Computed values

According to BEEF-vdW (VASP, spin orbit: False), O on the Pd(111)-supported Pt monolayer with an interlayer of Ag has an E$_{ad}$ of O at 1/4 ML coverage of -0.95 eV and a ν(O–surface) at 1/4 ML coverage of 447 cm⁻¹.
At the HSE06 (our DFT code, free layers: 2, k points: 12, layers: 4) level, O* on the Mo monolayer of Mo/Rh/Ir(111) with +0.8% applied strain shows an E$_{ad}$ of O at 1/4 ML coverage of -4.44 eV and a ΔΦ at 1/4 ML of -0.28 eV.
At the the mean of r2SCAN and BEEF-vdW level, O/Y(0001) at +0.7% strain shows an E$_{ad}$ of O at 1/4 ML coverage of -6.39 eV and an energy change ΔE for reversing the order of the top two layers beneath an oxygen adlayer of 0.00 eV atom⁻¹.
According to BEEF-vdW (VASP), O/Pt(111) at +5% strain has an E$_{ad}$ of O at 1/4 ML coverage of -1.43 eV and a ΔΦ at 1/4 ML of 0.22 eV.
According to r2SCAN (VASP, four layers), an O adlayer on a monolayer Co film on Ru(0001) under an imposed strain of +1% has an E$_{ad}$ of O at 1/4 ML coverage of -3.23 eV and a ν(O–surface) at 1/4 ML coverage of 451 cm⁻¹.
According to the mean of r2SCAN and BEEF-vdW, oxygen on the (0001) face of rhenium with a layer of technetium just beneath the top atomic layer has an E$_{ad}$ of O at 1/4 ML coverage of -3.55 eV, a ν(O–surface) at 1/4 ML coverage of 531 cm⁻¹ and an energy change ΔE for reversing the order of the top two layers beneath an oxygen adlayer of -0.20 eV atom⁻¹.
According to the mean of r2SCAN and BEEF-vdW, an O adlayer on a monolayer Ru film on Ag(111) under an imposed strain of -3% has an E$_{ad}$ of O at 1/4 ML coverage of -3.73 eV, a differential O chemisorption energy (1/4 → 1/2 ML) of -3.34 eV, a differential O adsorption energy from 1/2 to 1 ML of -2.39 eV, a ΔΦ at 1/4 ML of -0.14 eV, a ν(O–surface) at 1/4 ML coverage of 363 cm⁻¹ and an energy change ΔE for reversing the order of the top two layers beneath an oxygen adlayer of 1.3 eV atom⁻¹.
At the BEEF-vdW (VASP, free layers: 2, k points: 12, layers: 4) level, O/Co(1 ML)/Cu(111) shows an E$_{ad}$ of O at 1/4 ML coverage of -2.75 eV and a ν(O–surface) at 1/4 ML coverage of 436 cm⁻¹.
At the HSE06 (our DFT code) level, oxygen on a monolayer of Nb on Rh on Nb(110) at -2% strain shows an E$_{ad}$ of O at 1/4 ML coverage of -5.33 eV, a differential O chemisorption energy (1/4 → 1/2 ML) of -4.63 eV and a ΔΦ at 1/4 ML of 0.04 eV.
At the the mean of r2SCAN and BEEF-vdW level, oxygen on a -1% strained ruthenium (0001) surface with a layer of palladium just beneath the top atomic layer shows an E$_{ad}$ of O at 1/4 ML coverage of -3.01 eV, a ν(O–surface) at 1/4 ML coverage of 491 cm⁻¹ and an energy change ΔE for reversing the order of the top two layers beneath an oxygen adlayer of 0.15 eV atom⁻¹.
At the the mean of r2SCAN and BEEF-vdW level, O/Re(1 ML)/Pd(111) shows an E$_{ad}$ of O at 1/4 ML coverage of -3.65 eV, a differential O chemisorption energy (1/4 → 1/2 ML) of -3.40 eV and an energy change ΔE for reversing the order of the top two layers beneath an oxygen adlayer of 0.62 eV atom⁻¹.
At the BEEF-vdW (VASP) level, O/Rh(111) at +1.5% strain shows an E$_{ad}$ of O at 1/4 ML coverage of -1.70 eV.
According to r2SCAN (our DFT code, free layers: 2, k points: 12, layers: 4), O/Re(1 ML)/Os(0001) has an E$_{ad}$ of O at 1/4 ML coverage of -3.70 eV.
At the r2SCAN (VASP, four layers) level, oxygen on a monolayer of Re on Ru on Re(0001) shows an E$_{ad}$ of O at 1/4 ML coverage of -3.70 eV and a ν(O–surface) at 1/4 ML coverage of 545 cm⁻¹.
According to the mean of r2SCAN and BEEF-vdW, O* on the Co monolayer of Co/Ni/Cu(111) with -4.7% applied strain has an E$_{ad}$ of O at 1/4 ML coverage of -2.52 eV, a differential O chemisorption energy (1/4 → 1/2 ML) of -1.59 eV, a differential O adsorption energy from 1/2 to 1 ML of -0.82 eV and an energy change ΔE for reversing the order of the top two layers beneath an oxygen adlayer of 0.25 eV atom⁻¹.
At the the mean of r2SCAN and BEEF-vdW level, oxygen on Re(0001) at +2% strain shows an E$_{ad}$ of O at 1/4 ML coverage of -3.70 eV, a differential O chemisorption energy (1/4 → 1/2 ML) of -3.56 eV, a differential O adsorption energy from 1/2 to 1 ML of -3.08 eV, a ν(O–surface) at 1/4 ML coverage of 523 cm⁻¹ and an energy change ΔE for reversing the order of the top two layers beneath an oxygen adlayer of 0.00 eV atom⁻¹.